Calculated properties

Compound, Space group, Case, Functional, Remark, Result
B4C, Cm, "I on C's site, on the 2a site with 4 B neighbours at a mean 1.56 Å", DD-RSH-CAM, this charge state isn't settled, "shortest I–B bond length, q = -3 2.06 angstrom; displacement of I from the lattice site in charge state -3 0.58 angstrom"
a-GaZnO (Ga:Zn = 5:1), -, "Zn atom (neighbours O at 1.89, 2.09 and 2.11 Å; H at 1.67 Å; nearest metal Ga at 2.70 Å; 1.67 Å from the defect) at an O vacancy holding one H (charge -1; as H on metal; the missing O was bonded to 2 Ga and 1 Zn; nearest metals Ga at 1.4 Å, Ga at 1.8 Å, Zn at 2.8 Å, Ga at 3.2 Å and Ga at 3.3 Å)", HSE06 on r2SCAN geometries, such values missed their lab check; a learned potential made the glass; metals trap two of the electrons, ⁶⁷Zn quadrupole coupling constant (C_Q) -27.8 MHz; asymmetry parameter η of the electric field gradient tensor 0.24
Al2O3 on Al0.25Ga0.75N(0001), -, O atom (bonded to 2 Al at 1.82 to 1.83 Å and 1 Ga at 1.95 Å; 2.5 Å from the defect's centre; 1.0 Å into the amorphous Al2O3 from the interface at the Ga face (0001) of Al0.25Ga0.75N) at an O vacancy (charge +1; spin moment 1 μB; 3.0 Å into the amorphous Al2O3 from the interface at the Ga face (0001) of Al0.25Ga0.75N) in a stack, HSE06 ΔSCF, atoms' shifts narrowly missed their lab check; one small model of the interface; the glass has partly ordered; the mean of any spin-split line, ΔBE(O 1s) vs. the interior mean of defect-free amorphous Al2O3 -0.12 eV
Ni-site Sb in amorphous Ni60Nb40, -, averaged over sites, RPBE on r2SCAN geometries, not checked against measurements; a learned potential made the glass; only 2 sites gave a value; sites were chosen for an easy hop of the host's atom, energy gained on bringing a Ni vacancy from far away to a neighbouring site 0.43 eV; barrier to jump into a neighbouring Ni vacancy 0.07 eV
monoclinic HfO2, P21/c, "Sc_Hf–V_O pair, O site in a shell of 4 Hf, mean radius 2.20 Å, charge states 0 and -1 with net moments of 1 μB and 0 μB respectively, the 0 state being metastable", hybrid DFT (HSE06), "such barriers missed their lab check, and real ones can be far lower", classical barrier for electron capture at charge state 0 (configuration-coordinate diagram) 0.15 eV; Marcus barrier for electron capture in charge state 0 0.14 eV
adsorbed O2 on Ir(111) with preadsorbed Cl at 7.8 atoms/nm², -, periodic surface cell of 1.03 square nanometres, rev-vdW-DF2, "the layer rearranges into a higher form than its reference, and a lower one may exist; the search may have missed a lower arrangement of the layer", minimum adsorbate–surface O–Ir distance 1.97 angstrom; length of the O–O bond in the adsorbed state 1.41 angstrom
Ge(110) with a monolayer of H (one on each outermost Ge atom), -, "etch step (*Ge)(*GeH)GeBr2 + HBr(g) → (*Ge)GeBr3 + *GeH2 (HBr breaking the Ge-Ge chain bond; once the site has reacted with 1 HBr), lateral cell size: 1.36 nm²", r2SCAN+rVV10, "its k-points omit Γ, so the gap may be too wide", "E_HOMO (slab, before reaction, vs. vacuum) -5.39 eV; E_LUMO (slab, before reaction, vs. vacuum) -3.94 eV"
RuAl, Pm-3m, "Be migration by the vacancy mechanism, on Al's site, paired with a vacancy of Al", optB86b-vdW on r2SCAN geometries, not checked against measurements; an upper bound; activation energies built on it missed their lab check, "activation energy for migration in three dimensions 2.90 eV; peak energy of the highest impurity–vacancy exchange step, measured from the most strongly bound impurity–vacancy pair 2.40 eV"
cubic TiSrO3, Pm-3m, Mn_Sr defect, hybrid DFT (HSE06), less sure for a partly filled d or f shell; the host's gap is unsure; this method missed its lab check, (2+/+) defect level above the top of the valence band 1.00 eV; (2+/+) defect level below the bottom of the conduction band 2.33 eV; (+/0) defect level above the top of the valence band 1.83 eV; (+/0) defect level below the bottom of the conduction band 1.50 eV
"Si0.5Ge0.5(100)-(2×1), with one Cl on each dimer atom", -, "surface Si atom (bonded to Si and 2 Ge, and to In of the adsorbate; 1.9 Å below the adsorbate-free surface's top heavy atom) beside reacted InMe3 (split into CH3ClIn (with Cl from the slab, on Si) and C2H6 (with no bond to the surface)), coverage 0.82 per nm²", PBEsol ΔSCF on r2SCAN+rVV10 geometries, "its lab check passed, but had no case like this; one random arrangement of the alloy; other products may be lower", binding energy E_b of the silicon 2p3/2 level with respect to the vacuum level of the surface without adsorbates (calibrated to one measured line) 105.20 eV; Si 2p3/2 binding energy shift relative to the substrate peak -0.16 eV
Al2Pt, Fm-3m, "fluorite structure, [100] tension superimposed on a constant hydrostatic tension of 2 GPa, other stress components relaxed, stress and strain relative to the hydrostatic state", DFT (r2SCAN), past the first instability in r2SCAN, "ε_trans (⊥ load, ⊥ [010]) at ε_axial = +40% -10.5 %; ε_trans (⊥ load, ⊥ [010]) at ε_axial = +42.5% -10.8 %; ε_trans (⊥ load, ⊥ [010]) at ε_axial = +45% -11.0 %; ε_trans (⊥ load, ⊥ [010]) at ε_axial = +47.5% -11.3 %; ε_trans (⊥ load, ⊥ [010]) at ε_axial = +50% -11.5 %; ε_trans (⊥ load, ⊥ [010]) at ε_axial = +52.5% -11.7 %"
aqueous oxidation of the Si-H bond of Si(SiH3)(OH)2-H (a cluster model of silicon) by H2O2 with HF, -, "3 extra waters included explicitly, relative to the preassociated etchant at 1 M, multistep oxidation path", r2SCAN-D4/SMD//B3LYP-D4, this method missed its lab check; the change with temperature is unreliable, log10 of the per-bond transition state theory rate in s⁻¹ at 80 °C with 1 M preformed etchant complex 3.6